In2ZnSc (P4/mmm) by PET-OMAD-S (machine-learned potential) => elastic constant C44 40.50 GPa, Poisson's ratio (Hill average) 0.277, longitudinal speed of sound in a polycrystal 4.134 km/s, transverse speed of sound in a polycrystal 2.296 km/s, elastic Debye temperature 281.4 K